Compound & Space group & System & Theory & Nearest-neighbour Zr–Se distance, charge state +2 [Å] & Zr displacement from the ideal lattice site, charge state +2 [Å] & Nearest-neighbour Zr–Se distance, charge state 0 [Å] & Zr displacement from the ideal lattice site, charge state 0 [Å] \\
\hline
ordered Mg$_{0.5}$Zn$_{0.5}$Se & P$\bar{4}$m2 & point defect Zr$_\text{Mg}$, ordered alloy & DD-RSH-CAM & 2.54 & 0.01 & 2.66 & 0.02 \\